At the r²SCAN level, Al substituting for Cu at the Σ5 (210)[001] symmetric tilt grain boundary in fcc Cu (one Al atom per 0.14 nm² of boundary, pulled along its normal at 0 K with the lateral lattice held, 30-site bicrystal 3.6 Å across at its narrowest with boundaries 12 Å apart, strain counted from the clean bicrystal's length, tension positive) shows a σnn(ε = 18%) of 18.9 GPa, a σnn(ε = 21%) of 19.4 GPa and a σnn(ε = 22.5%) of 19.5 GPa.